DFT results

## SnSi2Ge3 (Cc), +1.5% biaxial strain in the (001) plane
HSE06@PBE results
calculated lowest direct band-gap energy E$_{dir}$: 0.698 eV

## Al$_{3}$InMg$_{2}$O$_{8}$ (Cm)
DFT-PBEsol results
calculated lowest direct band-gap energy E$_{dir}$: 3.082 eV

## defect chalcopyrite Ga$_{2}$HgSe$_{4}$, +1.5% strain along [001], no Poisson relaxation
DFT-PBEsol results
calculated lowest direct band-gap energy E$_{dir}$: 0.897 eV
expt.: unstrained Ga2HgSe4 (thiogallate, I-4): smallest direct gap 1.95 eV (300 K, optical)

## InGaS2 (R3m), +2% biaxial strain in the (0001) plane
HSE06@PBE results
calculated lowest direct band-gap energy E$_{dir}$: 1.137 eV